| Crystal | Theory | Remark | Reaction energy (each species adsorbed separately) [eV] |
|---|---|---|---|
| HBr* dissociation to Br* and H* on the Mo(110) surface | rev-vdW-DF2 | not checked against measurements | -2.56 |
| reaction RuCp(CO)2* → Ru(CO)2* + (Cp)* on Ru(10-15) | rev-vdW-DF2 | this method puts whole depositions too far uphill | -0.28 |